First-principles data

| Compound | Case | Method | Remark | Result |
|---|---|---|---|---|
| polar orthorhombic (Pca2_1) HfO2, La on 6.25% of cation sites, Gd on 6.25% of cation sites, compensating O vacancies on 3.12% of O sites | zero stress, one Hf28La2Gd2O62 SQS supercell, coherent switching, oxygen moving across the cation planes, Pbcm pathway | DFT (r2SCAN) | the same calculation in r2SCAN+rVV10 missed its lab check; real films switch at far lower fields | intrinsic coercive field from the path's steepest slope (forward) 28.5 MV/cm; intrinsic coercive field from the path's steepest slope (backward) 17.8 MV/cm |
| atomic fluorine adsorbed on the GaN(10-10) surface with one OH on each topmost Ga atom and one H on each topmost N atom | at an adsorbate coverage of 1.01 per square nanometre | ωB97M-V//r²SCAN+rVV10 | not checked against measurements; a bond of the surface opens | adsorption energy (negative if bound) -1.60 eV; adsorption energy (against half a free F2 molecule) -0.78 eV |